Computed values

* Ga5NP3As (R3m, rhombohedral), (11-20)-oriented surface, film 5.6 angstroms in thickness: DFT-LDA calculated lowest direct bandgap 0.439 eV
* RuNiGeSi (P21, monoclinic): r2SCAN meta-GGA heat of formation -0.39 eV/atom
* CoPt2Ni2Si4 (P3m1): r2SCAN+rVV10 heat of formation -0.30 eV/atom
* TiPt5 (Cmmm, orthorhombic), (100)-oriented surface, film 7.7 angstroms in thickness: HISS calculated VBM–CBM gap 0.00 eV
* Sr2Ca2Mg (I4/mmm, tetragonal), (110)-oriented surface, film 14.7 angstroms in thickness: r2SCAN+SOC surface energy γ 0.46 J m⁻²
* NiGe4 (P4/nbm, tetragonal), (001)-oriented surface, film 10.4 angstroms in thickness: N12 electron work function 4.13 eV
* orthorhombic platinum silicide (Pnma, orthorhombic), substitutional Pb impurity at the Si site (Pb_{Si}), 25% Pb doping: GAM density of electronic states g(E) within roughly 0.4 eV on either side of the Fermi level 0.300 states/eV per atom
* Ni3Fe3Cu2 (Cmmm, orthorhombic): r2SCAN meta-GGA Poisson's ratio νH in the Hill approximation 0.317, polycrystalline P-wave velocity 5.793 km s⁻¹, transverse sound velocity vt of the polycrystalline aggregate 3.001 km s⁻¹, θD from elastic constants 445.9 K